DFT results

We ran r2SCAN on HSE06 geometries on Ge on Si's site next to interstitial Cr in diamond cubic Si (space group Fd-3m) (charge +1, spin 5/2, about C2v symmetry, nucleus: Si with 4 Si at 2.35 to 2.42 Å and 1 Cr at 2.74 Å, 2.74 Å from the atom with the most spin) and found that its Voronoi spin population of the atom is 0.061 electrons.

We ran DD-PBE0 on HSE06 geometries on interstitial N next to interstitial N in 4H-SiC (space group P63mc) (4H polytype, charge -1, spin 1/2, about C1 symmetry, nucleus: Si with 4 C at 1.84 to 1.89 Å, 2.52 Å from the atom with the most spin) (remark: this charge is never the stable one) and found that its Voronoi spin population of the atom is 0.042 electrons.